| crystal | case | theory | remark | net Co GPC at 200 °C [atoms/nm²] | net Si GPC at 200 °C [atoms/nm²] |
|---|---|---|---|---|---|
| thermal ALD of CoSi2 on Co/Si-terminated CoSi2(110) from Co(CH2CHCH2)(CO)3, then Si2Cl6, then H2 | doses: 10 Pa for 2 s then 100 Pa for 10 s then 100 Pa for 10 s, with 5 s purges | a mean-field microkinetic model on optB88-vdW//rev-vdW-DF2 (worse than guessing on published processes) | this model missed its lab check; the model has no sink for the precursor's carbon, so any that stays limits growth; no growth of CoSi2, with solid C favoured; that may be false, as this functional puts deposition too far uphill; not yet steady | 0.00 | 0.00 |